Formula & Space group & Functional & Result \\
\hline
SrAlO(BO₃) & Pccn, orthorhombic & GGA-PBEsol & volume per atom 13.7 Å^3/atom \\
Li₄BN₂(N₃) & C2/m, monoclinic & r²SCAN & mass density 1.69 g/cm3; ΔE vs. competing phases 57 meV per atom; atomization energy per atom 4.25 eV atom⁻¹ \\
La₂O₂Se & I4/mmm, tetragonal & r²SCAN, of the electrons alone, at long wavelengths & refraction index 2.355; birefringence 0.130 \\
SnGeF₄ & C222₁, orthorhombic & r²SCAN & electronic part of the relative permittivity at the r²SCAN level 3.19 \\
BaPb₃S₄ & R3m, rhombohedral & r²SCAN+rVV10 & total magnetic moment per atom 0.00 μB per atom \\
Ba₃Mg₂₆P₆ & P4/mmm, tetragonal & r²SCAN & E_form -0.42 eV atom⁻¹ \\
LiBiPd₂O₄ & P4/nmm, tetragonal & r²SCAN & mass density 7.86 g/cm3; ΔE vs. competing phases -38 meV per atom; atomization energy per atom 4.08 eV atom⁻¹ \\
PdSb₂ & Fm3̄m, cubic & GGA-PBEsol & E_form -0.30 eV atom⁻¹ \\
RaRh₂Si₂ & I4/mmm, tetragonal & GGA-PBEsol & intrinsic resistivity at 300 K 19.1 μΩ-cm \\
ThPtSi & P-6m2 & r²SCAN & volume per atom 21.3 Å^3/atom \\
Cs₃BeIBr₄ & I4/mcm, tetragonal & r²SCAN+rVV10 & total magnetic moment per atom 0.00 μB per atom \\
LaInMo₂O₈ & P4/nnc, tetragonal & HSE & calculated lowest direct bandgap 3.67 eV \\